We ran HSE06 on r2SCAN geometries on an O atom (bonded to 2 In, 1 Ga and 1 Zn; 2.78 Å from the defect) at interstitial H (charge -1; as a hydroxyl; nearest metals Ga at 2.4 Å, Zn at 2.7 Å, In at 2.7 Å, Ga at 2.9 Å and Ga at 3.0 Å) in amorphous InGaZnO₄ (remark: such values missed their lab check; a learned potential made the glass; metals trap two of the electrons, and in HSE06 such forms are almost never as stable as charge +1; includes a lasting rearrangement of the glass) and found that its ¹⁷O quadrupole coupling constant (C_Q) is -1.83 MHz.